Simulation summary

DyLaRu$_{6}$B$_{4}$ in No. 191 by MACE-MPA-0 (machine-learned potential) => elastic constant C44 60.11 GPa
Fe$_{2}$AsCl, Te at the Cl position in a sheet, 11.1% Te doping by WC (remark: doubtful) => work function 5.3 eV
Cs$_{2}$LiGaH$_{4}$F$_{2}$ in No. 12, Ti at the Ga position, substitution level 1/4 by DFT (PBE) => calculated widest gap near the Fermi level 1.067 eV, calculated gap between filled and empty levels 1.067 eV
Zn$_{10}$S$_{6}$TeSe$_{3}$ in No. 1 by r2SCAN meta-GGA (remark: doubtful: it includes the strain energy of another functional's geometry) => energy of mixing from Zn5S3Se2 and Zn5S3Te2 in the C2 structure 3.734 meV/atom
Zr$_{2}$SO$_{3}$ in No. 31 by DFT (PBEsol) => electron effective mass 0.46 electron masses
TaMoN in P4/nmm, O substituting for N, 1 in 8 by DFT (PBE) => density of states within about 0.4 eV of the Fermi level 0.287 states/eV per atom
AgCuIn$_{4}$ in No. 67 by DFT (PBEsol) => formation energy 0.0 eV per atom
Ni$_{3}$Fe in No. 139, Zn at the Fe position, 12.5% Zn doping by DFT-LDA => density of states within about 0.4 eV of the Fermi level 1.071 states/eV per atom, spin polarisation near the Fermi level -52.28 %, net spin moment of the cell 32.7 μB, largest spin moment on one atom 2.801 μB